Computed values

We ran HSE06 (relaxed in HSE06) on interstitial Cl in amorphous In-Ga-Zn oxide (In:Ga:Zn = 1:3:2) (at a site where it rests at charge -1 as a chloride ion, with Cl bonded to Ga at 2.35 Å, Ga at 2.55 Å, Fermi level at the conduction band minimum, against ½Cl2) (remark: a learned potential made the glass; not checked against measurements; one site in one model; includes a lasting rearrangement of the glass) and found that its formation energy (charge -1) is -1.09 eV.

When thulium-doped ZrO₂ in the polar Pca2_1 phase, Tm on 6.25% of cation sites with compensating V_O on 1.56% of O sites (stress-free, one quasi-random Zr30Tm2O63 cell, lowest unconstrained path found for polarization reversal in 32 formula units) is calculated with r2SCAN+rVV10 (remark: not checked against measurements), the switching barrier is 26.8 meV per formula unit.